Crystal  Symmetry  Case  Method  Remark  Result
AlCo5  No. 65  -  DFT (PBEsol)  without LO-TO splitting  maximum zone-center phonon frequency (no LO-TO splitting) 356 cm-1
AlBiGa2P2  No. 119  -  DFT (PBEsol)  without LO-TO splitting  maximum zone-center phonon frequency (no LO-TO splitting) 404 cm-1
Ba3O2S4Sr3  No. 8  -  BEEF-vdW  -  ΔE_f -2.35 eV atom⁻¹
Cu3Si2  No. 12  -  r2SCAN meta-GGA  -  bulk modulus 135 GPa
SrLa2Cu  P4mm  -  HSE06 hybrid DFT  -  calculated electronic band gap 0.00 eV
GeN4SiZn2  No. 82  -  DFT (PBEsol)  -  electron effective mass 0.25 m0
At4CdZn  No. 82  m/n superlattice, m = 1, n = 1  PET-MAD-S 1.6 (machine-learned potential)  -  isotropic shear modulus μ (Hill approximation) 4.97 GPa; Young's modulus (Voigt–Reuss–Hill average) 13.13 GPa; highest zone-center phonon frequency of the computed cell 158.1 cm-1; Hill-averaged Poisson ratio 0.322; longitudinal sound velocity v_l (polycrystalline) 1.677 km/s; speed of sound (shear waves, polycrystal) 0.860 km/s
AlGaPd  No. 187  -  HSE06 hybrid DFT  -  ΔE_f -0.44 eV atom⁻¹
Sr3AlIn2  P4/mmm  -  PET-OMat-S (machine-learned potential)  -  volume per atom 32.8 A^3/atom
CsH4K3O4  No. 1  -  DFT (PBEsol)  -  isotropic shear modulus μ (Hill approximation) 11.53 GPa; Young's modulus (Voigt–Reuss–Hill average) 30.19 GPa; highest zone-center phonon frequency of the computed cell 3323 cm-1; mixing enthalpy with respect to Cmc21 CsHO and Cmc21 KHO 18.79 meV atom⁻¹; Hill-averaged Poisson ratio 0.309; longitudinal sound velocity v_l (polycrystalline) 3.712 km/s
GaGeLaRh2  No. 107  -  OFR2  -  volume per atom 18.4 A^3/atom
S3Sc2  No. 12  -2.25% strain along the [010] axis, no transverse cell relaxation  r2SCAN meta-GGA  -  ΔE vs. the undeformed cell 4.967 meV atom⁻¹; uniaxial stress (tension positive) -3.375 GPa
Cd2Mg2Te5Zn  No. 119  -  PET-MAD-S 1.6 (machine-learned potential)  without LO-TO splitting  maximum zone-center phonon frequency (no LO-TO splitting) 292 cm-1
BaGe2Sn3  No. 191  -  r2SCAN meta-GGA  -  ΔE_f -0.09 eV atom⁻¹
AlAu3Ga2Se6  No. 12  -  WC  doubtful: it includes the strain energy of another functional's geometry  mixing enthalpy with respect to R-3m AuAlSe2 and R-3m AuGaSe2 0.786 meV atom⁻¹
GePbS6Se2Zr2  No. 8  (100)-plane biaxial strain: +1%, cell clamped out of plane  rVV10  -  wavenumber of the lowest-lying optical phonon at the Brillouin zone centre (negative if imaginary) 24.46 cm-1
RbSrCO3F  P-6m2  +1% biaxial strain in the (10-10) plane  r2SCAN+D3(BJ)-ATM  without LO-TO splitting  maximum zone-center phonon frequency (no LO-TO splitting) 1450 cm-1
Pt5Ru  No. 12  -  r2SCAN+SOC  -  density of states within about 0.2 eV of the Fermi energy 1.289 states/eV per atom
BeSeTe3Zn3  No. 38  -  r2SCAN+D4  -  ΔE_f -0.59 eV atom⁻¹
AsBa2O6Ta  No. 225  -  SevenNet-0+D3(BJ) (machine-learned potential)  -  ΔE_f -2.55 eV atom⁻¹
Pd4W  No. 139  -  DFT (PBEsol)  -  volume per atom 14.7 A^3/atom
V6Sn2O  Fm-3m  -  SG4  -  density of states within about 0.2 eV of the Fermi energy 1.489 states/eV per atom
CaGa2Mg2  No. 139  -  r2SCAN meta-GGA  -  ΔE_f -0.36 eV atom⁻¹
Ge2LuO7Sc  No. 5  -  HSE06+BSE  -  index of refraction at 589 nm (excitons included) 1.961